Computed values

With r2SCAN meta-GGA, we obtain for AlB (space group #63) a calculated electronic band gap of 0.0 eV.

Calculations on In2O3: In2O3 with 3 O and 1 H added, in charge state −1, structure ba4fbf with PBEsol yield a total energy change from the initial state of 0.07 eV.

With r2SCAN+rVV10, we obtain for LiTh2Te3 (space group #164) a cell volume per atom of 30 Å^3/atom.

Calculations on Mg2CuAs2(01-12) (space group #156) with r2SCAN meta-GGA yield a surface energy γ of 0.6 J m⁻².